Within DFT-r2SCAN, Y2PtAs2 in P63mc (species: As) is found to have a reaction energy for release of solid As of 0.92 eV per As atom and a first-step mass loss due to As release of 4.8 %. Sc$_{5}$C$_{3}$As in No. 63 was studied in DFT-r2SCAN, where its formation energy from the elements equals -0.85 eV/atom. Within DFT-r2SCAN, CrFeAl$_{10}$ in No. 149 is found to have a density ρ of 3.55 g/cc, an E$_{compound}$ − E$_{competing}$ phases of 82 meV per atom, a cohesive energy of 3.74 eV/atom and an electronic density of states at the Fermi level N(E$_{F}$) of 0.33 per eV per atom. Bi$_{2}$SbSe$_{5}$ in No. 10 was studied in r²SCAN+rVV10, where its V/N equals 28.9 Å³ per atom. Within DFT-r2SCAN, CaPtOF$_{2}$ in No. 25 is found to have a V/N of 13.3 Å³ per atom. Within DFT-r2SCAN, BaCuGaP2 in P3m1 is found to have a density ρ of 5.10 g/cc, an E$_{compound}$ − E$_{competing}$ phases of 96 meV per atom, a cohesive energy of 3.76 eV/atom and an electronic density of states at the Fermi level N(E$_{F}$) of 0.18 per eV per atom. Rh(BF$_{4}$)F$_{2}$ in No. 2 was studied in DFT-r2SCAN, where its V/N equals 11.8 Å³ per atom. Within DFT-r2SCAN, ScZr$_{4}$Ti$_{3}$Fe$_{16}$ in No. 160 is found to have a density ρ of 7.01 g/cc, an E$_{compound}$ − E$_{competing}$ phases of 2 meV per atom, a cohesive energy of 5.02 eV/atom and an electronic density of states at the Fermi level N(E$_{F}$) of 0.59 per eV per atom.